Calculated properties

Compound & Symmetry & Method & Result \\
\hline
Rb3 Se1 Ta1 Te3 & R3m & DSH & calculated band gap 2.99 eV \\
Ag₄Zn₂InGa intermetallic & Cmmm & LDA & density of states within about 0.4 eV of the Fermi level 0.301 states/eV per atom \\
ZrAuCuZn intermetallic & F4̄3m & r2SCAN & calculated band gap 0.00 eV \\
S1 Si1 Y2 & P4/mmm & LDA & density of states within about 0.2 eV of the Fermi level 0.211 states/eV per atom; mean Fermi velocity 5.698 10⁵ m/s; shear modulus (Hill average) 56.12 GPa; Young's modulus (Hill average) 139.7 GPa; elastic constant C11 152.2 GPa; elastic constant C12 94.86 GPa \\